{"formula": "Fe3Zn intermetallic", "sg": "Cmmm", "xc": "DFT-r2SCAN", "G-modulus [GPa]": 68, "Young's modulus (Y) [GPa]": 179}
{"formula": "chalcopyrite CdGeP2", "sg": "I-42d", "xc": "r2SCAN+rVV10", "G-modulus [GPa]": 39, "Young's modulus (Y) [GPa]": 99}
{"formula": "chromium nickel silicide (CrNiSi)", "sg": "Pnma", "xc": "DFT-r2SCAN", "G-modulus [GPa]": 85, "Young's modulus (Y) [GPa]": 216}
{"formula": "perovskite UKO3", "xc": "DFT-r2SCAN", "G-modulus [GPa]": 72, "Young's modulus (Y) [GPa]": 185}
{"formula": "LiSnCl3", "sg": "R3c", "xc": "DFT-r2SCAN", "G-modulus [GPa]": 6, "Young's modulus (Y) [GPa]": 16}
{"formula": "Fe2Be", "sg": "I4/mcm", "xc": "DFT-r2SCAN", "G-modulus [GPa]": 115, "Young's modulus (Y) [GPa]": 277}
{"formula": "Ca3BN3", "sg": "P4/mmm", "xc": "DFT-r2SCAN", "G-modulus [GPa]": 31, "Young's modulus (Y) [GPa]": 82}
{"formula": "zirconium germanide (Zr5Ge4)", "sg": "Pnma", "xc": "DFT-r2SCAN", "G-modulus [GPa]": 74.7, "Young's modulus (Y) [GPa]": 188}
{"formula": "tantalum rhenium silicide (TaReSi)", "sg": "Ima2", "xc": "DFT-r2SCAN", "G-modulus [GPa]": 124, "Young's modulus (Y) [GPa]": 324}
{"formula": "Sr2NI", "sg": "R-3m", "xc": "DFT-r2SCAN", "G-modulus [GPa]": 28, "Young's modulus (Y) [GPa]": 70}
{"formula": "Ag2CdSiSe3S", "sg": "Cm", "xc": "DFT-r2SCAN", "G-modulus [GPa]": 15, "Young's modulus (Y) [GPa]": 42}
{"formula": "manganese cobalt gallium germanide (Mn2Co4GaGe)", "sg": "R-3m", "xc": "DFT-r2SCAN", "G-modulus [GPa]": 108, "Young's modulus (Y) [GPa]": 275}